DFT results

compound, space group, system, theory, defect formation enthalpy ΔHf [eV]
tetragonal YInAl2N4, No. 82, "neutral indium vacancy, 40-atom cell, chemical potentials of the pure elements", r²SCAN, 5.32